Computed values

- TlCdSbCl6 (P312): GGA-PBEsol lowest q = 0 optical phonon frequency ν_opt (minus sign if imaginary) 24.82 cm⁻¹, average ε_∞ 3.870, static refractive index n(0) averaged over directions 1.967, optical birefringence (extraordinary minus ordinary) -0.087
- β-GaSe, +0.75% uniaxial strain along [1-100]: r²SCAN+D3(BJ) cell length a 3.773 Å, lattice constant c 16.10 Å, density 5.000 g/cm3, average nearest-neighbor distance 2.444 Å, shortest bond length from Se to its first coordination sphere 2.457 Å, maximum first-shell Se–neighbour separation r_max 2.462 Å [observed: unstrained GaSe (hexagonal, P63/mmc): density 5.03 g/cm³; unstrained GaSe (β, hexagonal, P63/mmc): a = 3.742, c = 15.919 Å]